Calculated properties

Mg2RhSi [P63/mmc] by DFT-r2SCAN -> daylight through a 10 nm film 27 %
Sc$_{4}$CoPdCu$_{2}$ [R-3m] by r2SCAN with spin–orbit coupling -> magnetic anisotropy constant 0.035 MJ/m³, magnetic anisotropy energy 0.029 meV per magnetic atom
Ni$_{5}$Ru [Cmmm] by DFT-r2SCAN -> spin wave stiffness 989 meV Å², exchange stiffness 34 pJ/m
calcium titanium silicate [C2/c], Ti$_{\mathrm{Si}}$ defect, at the allowed chemical potentials that minimize its formation energy by r2SCAN with HSE06 band edges -> formation energy with Fermi level at valence band top (charge 0) 0.43 eV
YFe4Al8 [I4/mmm] by r2SCAN with spin–orbit coupling -> orbital moments (spins along c, Y) -0.012 μB, orbital moments (spins along c, Fe) 0.055 μB, orbital moments (spins along a, Y) -0.008 μB, orbital moments (spins along a, Fe) 0.049 μB
diyttrium carbide/aluminum nitride (10-10) by DFT-r2SCAN -> interface energy 1.08 J/m²
Tl$_{2}$NdBiS$_{4}$ [P2/m] by r2SCAN+rVV10 (remark: 4f levels left out) -> calculated band gap with spin-orbit coupling 0.49 eV, calculated least direct gap with spin-orbit coupling 0.87 eV
LaIr$_{2}$B$_{2}$C [I4/mmm] by DFT-r2SCAN -> quadrupole coupling size (Ir) 717 MHz, highest NQR line (Ir) 359 MHz, field gradient Vzz (B) -1.25 ×10²¹ V/m², quadrupole coupling size (B) 1.23 MHz, highest NQR line (B) 0.614 MHz
CaCuPtO$_{4}$ [C2/c] by r2SCAN shifted to the HSE06 gap -> onset of direct absorption at 1 per μm 3.20 eV, calculated onset above band gap 0.16 eV, onset of direct absorption at 10 per μm 3.32 eV, direct absorption at 589 nm 0.00 per μm, efficiency of an ideal solar cell 0.5 μm thick by direct absorption 2.7 %
BiAsS$_{3}$ [Pnma] by r2SCAN with spin–orbit coupling (remark: The undoped crystal's own electrons and holes change the coefficient by 10 μV/K or more up to 10¹⁹ per cm³ at 900 K, and the second set's often at heavier doping and lower temperature too. Those values hang on the gap, and on giving electrons and holes the same relaxation time. r2SCAN usually makes a gap too narrow. HSE06 gives these bands a gap of 1.29 eV) -> undoped Seebeck coefficient (a, 900 K) -108 μV/K
Fe$_{2}$Pd$_{5}$Pt$_{4}$ [P2/m] by DFT-r2SCAN -> field gradient's asymmetry (Fe) 0.08
rhombohedral LaAlO3 [R-3c], Mg on Al's site next to Sr on La's site by DFT-r2SCAN (remark: a level of Mg_Al–Sr_La may be missing) -> binding energy (positive if they attract) (Mg_Al(-1) + Sr_La(-1) → Mg_Al–Sr_La(-2)) -0.14 eV